ordered W$_{0.75}$Mo$_{0.25}$Se$_{2}$ in Imm2, ε$_{biax}$ = -4.5% in the (010) plane, all other strains zero
functional: PBE+D3(BJ)
remark: doubtful
mean electron mass: 0.34 m_e

Ba$_{2}$LiScO$_{4}$ in P4/mmm, biaxial ε$_{∥}$ = -1%, (001) plane
functional: DFT-PBEsol
mean electron mass: 0.51 m_e